First-principles data

We ran DFT (PBEsol) on RbLi2VO4 (I-42m) and found that its lowest zone-center optical phonon frequency (negative if imaginary) is 105.7 1/cm, its ε∞ (isotropic average) is 3.261, its orientationally averaged refractive index in the long-wavelength limit is 1.806 and its birefringence (ne − no) is 0.041.
We ran hybrid DFT (HSE06) on AgCu₂Ir (No. 123) and found that its theoretical energy gap is 0.00 eV.
When MnO₆Sn₂Zn (No. 146) is calculated with BEEF-vdW, the formation energy from the elements is -1.58 eV/atom.
When AuPt (No. 166) is calculated with RPA@r2SCAN, the formation energy from the elements is 0.02 eV/atom.